Computed values

We ran PBEsol on oxygen atom occupying an interstitial hole at the (101̄2) twin grain boundary in WC-type TaN (0.69 nm² per solute atom) (remark: not checked against measurements) and found that its segregation energy of the most favorable segregation site, with respect to an interstitial site in bulk TaN (negative for binding) is -3.37 eV.